[PBEsol, with HSE06's band energies] orthorhombic LiAlC (lithium aluminum carbide) (Pnma, no. 62), carriers: electrons: μ_e (best axis, full e–ph matrix elements) = 1200 cm²/(V s), electron mobility weighted by the density-of-states effective mass to the power 3/2 = 440 cm²/(V s), electron momentum relaxation time = 190 fs, absolute value of the Seebeck coefficient S at n = 10¹⁸ cm⁻³ (n-type, same model) = 380 μV K⁻¹, acoustic-phonon resistivity share ρ_ac/ρ for electrons (nearest 5%) = 5 %, m*_DOS (electrons, HSE06 bands) = 0.58 m_0
[PBEsol, with HSE06's band energies] 2H-molybdenum disulfide (P6₃/mmc, no. 194), carriers: electrons: μ_e (best axis, full e–ph matrix elements) = 150 cm²/(V s), ab-plane electron mobility μ_e for tetragonal, trigonal or hexagonal symmetry = 150 cm²/(V s), mobility of electrons along the unique axis c of a uniaxial crystal = 27 cm²/(V s), electron mobility weighted by the density-of-states effective mass to the power 3/2 = 580 cm²/(V s), electron momentum relaxation time = 43 fs, absolute value of the Seebeck coefficient S at n = 10¹⁸ cm⁻³ (n-type, same model) = 570 μV K⁻¹